DFT results

Q: What does r2SCAN+rVV10 give for the sodium gold antimonide Na2AuSb in Cmcm, orthorhombic?
A: The size of the Au NMR quadrupolar coupling CQ is 535 MHz and the highest pure quadrupole resonance frequency of gold is 282 MHz.